Calculated properties

DD-RSH-CAM predicts that Na₃KH₄ [Pm-3m] has a computed energy by which the lowest direct gap exceeds the band gap with the DD-RSH-CAM functional of 0.64 eV.

DD-RSH-CAM with spin-orbit coupling gives Sr₂AsI [R-3m] a computed energy by which the lowest direct gap exceeds the band gap with the DD-RSH-CAM functional of 0.23 eV.

DD-RSH-CAM with spin-orbit coupling predicts that Na₈P₂Se [Immm] has a computed energy by which the lowest direct gap exceeds the band gap with the DD-RSH-CAM functional of 0.05 eV.

DD-RSH-CAM with spin-orbit coupling gives K2AgAs [Cmcm] a computed energy by which the lowest direct gap exceeds the band gap with the DD-RSH-CAM functional of 0.16 eV.

DD-RSH-CAM with spin-orbit coupling predicts that WLaO₄Br [P-1] has a computed energy by which the lowest direct gap exceeds the band gap with the DD-RSH-CAM functional of 0.37 eV.

DD-RSH-CAM with spin-orbit coupling gives TlPF6 [Pa-3] a computed energy by which the lowest direct gap exceeds the band gap with the DD-RSH-CAM functional of 0.00 eV.

DD-RSH-CAM with spin-orbit coupling gives HgK₃Cl₃ [Pm-3m] a computed energy by which the lowest direct gap exceeds the band gap with the DD-RSH-CAM functional of 0.02 eV.

DD-RSH-CAM predicts that B1 KF has a computed energy by which the lowest direct gap exceeds the band gap with the DD-RSH-CAM functional of 0.00 eV.

DD-RSH-CAM with spin-orbit coupling predicts that beta-HgCu₂I₄ has a computed energy by which the lowest direct gap exceeds the band gap with the DD-RSH-CAM functional of 0.00 eV.

DD-RSH-CAM with spin-orbit coupling predicts that delafossite AgLuO₂ has a computed energy by which the lowest direct gap exceeds the band gap with the DD-RSH-CAM functional of 1.00 eV.

DD-RSH-CAM with spin-orbit coupling predicts that BiSiS₃ [R-3] has a computed energy by which the lowest direct gap exceeds the band gap with the DD-RSH-CAM functional of 0.00 eV.

DD-RSH-CAM with spin-orbit coupling gives K2AgH3 [Cmce] a computed energy by which the lowest direct gap exceeds the band gap with the DD-RSH-CAM functional of 0.25 eV.

DD-RSH-CAM with spin-orbit coupling predicts that BiCs₃Cl₆ [P2₁/c] has a computed energy by which the lowest direct gap exceeds the band gap with the DD-RSH-CAM functional of 0.02 eV.

DD-RSH-CAM with spin-orbit coupling gives Ag2GeS3 [Cc] a computed energy by which the lowest direct gap exceeds the band gap with the DD-RSH-CAM functional of 0.10 eV.

DD-RSH-CAM with spin-orbit coupling predicts that RaN₆ [I422] has a computed energy by which the lowest direct gap exceeds the band gap with the DD-RSH-CAM functional of 0.15 eV.

DD-RSH-CAM with spin-orbit coupling gives ZnNaP [P4/nmm] a computed energy by which the lowest direct gap exceeds the band gap with the DD-RSH-CAM functional of 0.00 eV.

DD-RSH-CAM with spin-orbit coupling gives CaSrSi [Pnma] a computed energy by which the lowest direct gap exceeds the band gap with the DD-RSH-CAM functional of 0.02 eV.

DD-RSH-CAM with spin-orbit coupling predicts that PbK₄O₃ [P-1] has a computed energy by which the lowest direct gap exceeds the band gap with the DD-RSH-CAM functional of 0.07 eV.

DD-RSH-CAM with spin-orbit coupling gives MgI₂ [Fd-3m] a computed energy by which the lowest direct gap exceeds the band gap with the DD-RSH-CAM functional of 0.00 eV.

DD-RSH-CAM with spin-orbit coupling predicts that BeGeF₄ [P2₁/m] has a computed energy by which the lowest direct gap exceeds the band gap with the DD-RSH-CAM functional of 0.24 eV.

DD-RSH-CAM predicts that AlLi₃S₃ [C2] has a computed energy by which the lowest direct gap exceeds the band gap with the DD-RSH-CAM functional of 0.20 eV.

DD-RSH-CAM with spin-orbit coupling predicts that LiGe2N3 [Cmc21] has a computed energy by which the lowest direct gap exceeds the band gap with the DD-RSH-CAM functional of 0.00 eV.

DD-RSH-CAM with spin-orbit coupling gives LaOF [P-62m] a computed energy by which the lowest direct gap exceeds the band gap with the DD-RSH-CAM functional of 0.00 eV.

DD-RSH-CAM with spin-orbit coupling gives SnHgK₂Te₄ [I-42m] a computed energy by which the lowest direct gap exceeds the band gap with the DD-RSH-CAM functional of 0.36 eV.

DD-RSH-CAM with spin-orbit coupling gives VCu₃O₄ [I-42m] a computed energy by which the lowest direct gap exceeds the band gap with the DD-RSH-CAM functional of 0.24 eV.

DD-RSH-CAM with spin-orbit coupling gives GaInSe₂ [R3m] a computed energy by which the lowest direct gap exceeds the band gap with the DD-RSH-CAM functional of 0.00 eV.

DD-RSH-CAM with spin-orbit coupling predicts that Ag4(AsO4)Cl [I-4] has a computed energy by which the lowest direct gap exceeds the band gap with the DD-RSH-CAM functional of 0.06 eV.

DD-RSH-CAM with spin-orbit coupling gives AgBaRbC₄ [I4mm] a computed energy by which the lowest direct gap exceeds the band gap with the DD-RSH-CAM functional of 0.26 eV.

DD-RSH-CAM with spin-orbit coupling gives Ga₂LiCsBr₆ [R3] a computed energy by which the lowest direct gap exceeds the band gap with the DD-RSH-CAM functional of 0.07 eV.

DD-RSH-CAM with spin-orbit coupling predicts that InMgKSb₂ [I-4m2] has a computed energy by which the lowest direct gap exceeds the band gap with the DD-RSH-CAM functional of 0.07 eV.

DD-RSH-CAM with spin-orbit coupling gives monoclinic Y₂O₃ [C2/m] a computed energy by which the lowest direct gap exceeds the band gap with the DD-RSH-CAM functional of 0.24 eV.

DD-RSH-CAM gives PCl₃ [P-1] a computed energy by which the lowest direct gap exceeds the band gap with the DD-RSH-CAM functional of 0.27 eV.